Simulation summary

An ultrathin sheet of Janus SSeSn [P3m1] (3 layers) was studied in rev-vdW-DF2 (remark: doubtful), where its electron affinity equals 5.97 eV.